{"formula": "4H-Ge", "sg": "P6₃/mmc, hexagonal", "case": "substitutional Mo (site 2 of 2), site fraction 1/32", "xc": "SevenNet-l3i5 (machine-learned potential)", "substitution energy [eV]": 2.95}
{"formula": "monoclinic NiWO₄", "case": "Bi at the Ni position, site fraction 1/4", "xc": "r²SCAN", "remark": "not the ground state", "substitution energy [eV]": 1.95}
{"formula": "TaNbAsP", "sg": "P1", "case": "Si substituting for P (next to 2 Nb and 4 Ta), 1 in 12", "xc": "HSE06", "substitution energy [eV]": 1.59}
{"formula": "cubic CaMgGa₂", "sg": "Fm3̄m, cubic", "case": "Zn at the Mg position, site fraction 1/8", "xc": "HSE06", "remark": "doubtful: it includes the strain energy of another functional's geometry", "substitution energy [eV]": 0.53}
{"formula": "monoclinic SbP₅", "sg": "Cm, monoclinic", "case": "Ge at the P position (site 2 of 5), site fraction 1/30", "xc": "r2SCAN+D3(BJ)", "substitution energy [eV]": -0.03}
{"formula": "rhombohedral Sb₂Se₂Te", "sg": "R3m, rhombohedral", "case": "Cl at the Se position (6-fold site), site fraction 1/14", "xc": "rVV10", "substitution energy [eV]": -0.56}
{"formula": "KLaGeSe4", "sg": "P21", "case": "Cl substituting for Se (site 4 of 4), 1 in 16", "xc": "PBEsol", "substitution energy [eV]": -0.14}
{"formula": "orthorhombic GeSi₅", "sg": "Pmn2₁, orthorhombic", "case": "N at the Ge position, site fraction 1/4", "xc": "PBEsol", "substitution energy [eV]": 0.90}